At the WC level, intermetallic PtCu3(100) surface in I4/mmm, #139 (3.7 Å thick) shows a vacuum work function of 4.82 eV.
According to BEEF-vdW, intermetallic Fe2CoPt(100) surface in I-4m2, #119 (5.4 Å thick) has a vacuum work function of 4.81 eV.
At the r2SCAN level, the (100) facet of barium gallium silicide BaGa2Si2 in Cmcm, #63 (4.3 Å thick) shows a computed Eg of 0.00 eV.
According to mBEEF, a neutral N interstitial in CrMoCN in P-3m1 (32-atom cell) has an electronic density of states near the Fermi level (within about 0.4 eV) of 0.361 states/eV per atom.
According to BEEF-vdW, nickel selenite(100) surface in Pnma, #62 (11.7 Å thick) (remark: not the ground state) has a net magnetization of 0.40 μ_B/atom.
At the HSE06 level, the (110) surface of Sr3MgIn2 in P4/mmm (5.7 Å film) shows a computed Eg of 0.00 eV.
According to r²SCAN+SOC, Zn substituting for Al (site 1 of 5) in In2Al5As6Sb in Cm (1 in 10) (remark: doubtful: it includes the strain energy of another functional's geometry) has a substitution energy of 1.16 eV.
At the r2SCAN level, Bi substituting for Te in Ag3VTe4 in P-43m (12.5% Bi) shows a unit cell dimension a of 6.407 Å, an average distance from the dopant site to its 4 nearest neighbors of 2.775 Å and a relative change in mean atomic volume of -0.097 %.
At the HSE06 level, tungsten incorporated on the tantalum sublattice in intermetallic TaRhAl2 in P4/mmm, #123 (1 in every 8 substituted) shows an electronic density of states near the Fermi level (within about 0.4 eV) of 0.255 states/eV per atom.
At the r²SCAN+rVV10 level, lithium monophosphide in P2_1/c, #14 shows a computed Eg of 1.06 eV.
According to PBEsol, intermetallic Sc4FeCo3(100) surface in I4/mmm, #139 (6.5 Å thick) (remark: doubtful) has an electron spin polarization in an energy window around EF of -46.48 %.
At the HSE06 level, pyrochlore Lu2Ge2O7 in Fd-3m shows a computed Eg of 5.23 eV.
At the r2SCAN level, the (001) surface of NbNi4 in Imma (18.3 Å film) shows a ⟨dNN⟩ of 2.422 Å, a separation of the film's two opposite outermost atomic planes of 17.02 Å and a shortest interatomic distance of 2.336 Å.
According to HSE06+D3, SbSe2 in C2/m, #12 has a conduction-band effective mass of 0.24 m0.
According to PBEsol, the (100) surface of Fe4Pt2Pd3 in C2/m (4.0 Å film) has a vacuum work function of 4.81 eV.
At the r2SCAN level, the (11-20) facet of vanadium molybdenum gallium carbide VMo3Ga2C2 in P3m1, #156 (6.0 Å thick) shows a vacuum work function of 3.93 eV.